Ru3NbHf2 (P4/mmm, #123) by DFT (r2SCAN) => ρλ along the worst axis 29.5 ×10⁻¹⁶ Ω m²